Simulation summary

Compound  Symmetry  Case  Method  Density of states within about 0.4 eV of the Fermi level [states/eV per atom]
Nb2HfB4  Immm  boron-site gallium (9-fold site), substituted fraction x = 1/20  mBEEF  0.180